CH2NH* dissociation to CHNH* and H* on C54-phase TiSi2(131) with mixed Si/Ti termination (indexed with a < b < c) by rev-vdW-DF2 (remark: not checked against measurements) → ΔE of reaction with adsorbates at infinite separation 0.14 eV
amorphous In-Ga-Zn-O (In:Ga:Zn = 2:1:1), O atom (bonded to 3 In; 2.97 Å from the defect) at an O vacancy (charge +2; the missing O was bonded to 2 In and 2 Zn; nearest metals Zn at 1.8 Å, Zn at 2.1 Å, In at 2.3 Å, In at 2.7 Å and Ga at 3.3 Å) by HSE06 on r2SCAN geometries (remark: such values missed their lab check; a learned potential made the glass; includes a lasting rearrangement of the glass) → ¹⁷O quadrupolar coupling constant C_Q 5.03 MHz
H–Si(111) (one Si–H bond per top-layer atom), surface Si atom (bonded to H and 3 Si, and to Mo of the adsorbate; level with the adsorbate-free surface's top heavy atom) beside reacted MoO2Cl2 (split into Cl2MoO (on H and Si) and O (on Si)), at a coverage of 0.87/nm² by r2SCAN+rVV10 (remark: other products may be lower) → length of the Si–H bond 1.69 Å, minimum bond distance r_min(Si–Si) 2.31 Å, maximum Si–Si bond length 2.36 Å, Si–Mo bond length to the adsorbate 2.61 Å
solid Sn4(C5H2F6O4)2 (C5H2F6O4 has SMILES [O-]C([O-])(CC([O-])([O-])C(F)(F)F)C(F)(F)F), molecular crystal, space group I41/a, Z = 2 in the primitive cell by rev-vdW-DF2 (remark: this method missed its lab check on differences between like compounds; this functional's sublimation energies depend on the pseudopotentials) → sublimation energy excluding zero-point and thermal contributions 131.8 kJ/mol, molar enthalpy of sublimation at T = 298 K, taken as the electronic sublimation energy minus 2RT 126.9 kJ/mol, energy required to separate the crystal into isolated molecules frozen at their crystal geometry 138.1 kJ/mol, single-molecule energy change on optimisation in vacuo from the solid-state geometry -6.3 kJ/mol
amorphous InGaZnO4 generated with a cooling rate of 3 K/ps, O atom (bonded to 1 Ga and 3 Zn; 2.75 Å from the defect) at interstitial H (charge -1; as H on metal; nearest metals Zn at 1.8 Å, In at 2.0 Å, Zn at 2.1 Å, Ga at 3.1 Å and Ga at 3.4 Å) by r²SCAN (remark: such values missed their lab check; a learned potential made the glass; usually not the lowest form at this charge; includes a lasting rearrangement of the glass) → ¹⁷O quadrupolar coupling constant C_Q 2.71 MHz, electric field gradient asymmetry parameter 0.55
amorphous SiO2 with 4.1 OH per nm², reaction OH* + BuPO3H2 → O2P(OH)Bu* + H2O (BuPO3H2 = butylphosphonic acid), 1.45 nm² cell, gas at 10 Pa by transition-state theory on ωB97M-V//r2SCAN+rVV10 (remark: r2SCAN+rVV10 missed its lab check on sticking probabilities; one patch of a glass that a learned potential made; the slab has a lower form) → Arrhenius parameter E_a for the rate constant from the adsorbed state at 250 °C 0.97 eV, log10 of the rate constant from the adsorbed state in s⁻¹ at 250 °C 2.8, log k_b (base 10, backward reaction, s⁻¹) at 250 °C 4.3, log10 γ (γ = reaction probability per collision) at 250 °C -3.5
amorphous Al2O3, reaction Al-O + NH3 → Al-NH2 + H-O of one molecule with one Al-O bond, at one 1.77 Å bond picked as typical, with the attacked Al bonded to 4 O, and the leaving O to 3 Al at angles of 115° and 118° to the bond by r2SCAN+rVV10 (remark: a learned potential made the glass; the attacked bond doesn't fully break) → calculated Γ-point band gap of the product supercell 4.15 eV
LaF3 (0001), ligand transfer F* + Hhfac → hfac* + HF, which hands hfac to a top La atom (originally bonded to 9 F), lateral cell area of 1.33 nm² by r2SCAN+rVV10 (remark: this method missed its lab check on barriers; includes a rearrangement after desorption; the barrier may be largely the molecule's release from another site; the saddle may be that of another motion) → E_a,overall (largest rise from any state to a later one, incl. desorption) 0.88 eV
CuAl2 [I4/mcm], free-standing 1.48 nm diameter [100] nanowire, 72 atoms per repeat, as Al48Cu24 by r²SCAN → N_broken/N_bulk for bonds no longer than 3.06 Å in the ideal cut 17 %, ratio of undercoordinated to total atoms N_uc/N_tot for the ideal bulk truncation 50 %
reaction NH* → H* + N* on Al/Ni-terminated NiAl(110) precovered with 10.7 O per nm², simulation cell of 0.94 nm² in the surface plane by RPBE//rev-vdW-DF2 (remark: not checked against measurements; the surface itself rearranges; the layer rearranges into a higher form than its reference, and a lower one may exist) → ΔE of reaction with adsorbates at infinite separation 0.20 eV
gaseous In(dmae), name: (2-dimethylaminoethoxo)indium by B2GP-PLYP-D3(BJ)//ωB97X-D3(BJ) (remark: not checked against measurements) → vertical ionization energy 7.80 eV, AIE 7.59 eV
2H-molybdenum disulphide, Fe_Mo center by DD-RSH-CAM (remark: this method missed its lab check) → most positive stable charge state 0.00 e, lowest value of q among the stable charge states -2 e
gaseous SeCl(OMe), name: chloro(methoxo)selenium by ωB97M-V without VV10//ωB97X-D3(BJ) (remark: not checked against measurements) → isotropic static electronic polarizability 9.06 Å3
*Mo(N(CH3)2)4 → *Mo(CH3NCH2)(N(CH3)2)3 + *H over O/Mo(110) (O precoverage 11.4 atoms/nm²), simulation cell of 1.75 nm² in the surface plane by r2SCAN+rVV10//rev-vdW-DF2 (remark: the same calculation in rev-vdW-DF2 missed its lab check on clean surfaces' barriers; includes a transfer of charge that depends on the cell, and is probably overstated; an adsorbed state may be short-lived; it may split as it lands; the layer has a lower arrangement that the search missed) → E_TS − E_IS, with the adsorbed reactant as initial state 0.66 eV
amorphous InZnO_x (In/Zn = 2/1), O atom (bonded to 3 In; to 4 In without the defect; 3.97 Å from the defect) at interstitial H (charge -1; as H on metal; nearest metals In at 1.9 Å, In at 1.9 Å, In at 3.0 Å, In at 3.1 Å and In at 3.4 Å) by r²SCAN (remark: such values missed their lab check; a learned potential made the glass; the structure isn't a minimum in HSE06; usually not the lowest form at this charge) → ¹⁷O quadrupolar coupling constant C_Q -2.42 MHz, electric field gradient asymmetry parameter 0.04
Ru (ruthenium metal) [No. 225], brittle cleavage parallel to the (110) crystallographic plane, cut across the 1.34 Å interlayer gap by r²SCAN → cleavage stress σ at an opening of 1.05 Å (unrelaxed) 31.5 GPa, cleavage stress σ at an opening of 1.4 Å (unrelaxed) 24.6 GPa, cleavage stress σ at an opening of 1.9 Å (unrelaxed) 15.6 GPa, cleavage stress σ at an opening of 2.6 Å (unrelaxed) 6.97 GPa, cleavage stress σ at an opening of 3.6 Å (unrelaxed) 2.00 GPa